Computed values

Q: What does PBEsol give for trigonal ordered Sn₀.₂₅Si₀.₂₅Ge₀.₅ (P31m)?
A: The lattice constant a is 7.116 Å, the cell length c is 6.788 Å, the calculated density is 4.887 g/cm3, the average nearest-neighbor distance is 2.454 Å, the shortest bond length from Si to its first coordination sphere is 2.404 Å and the maximum first-shell bond length around silicon is 2.544 Å.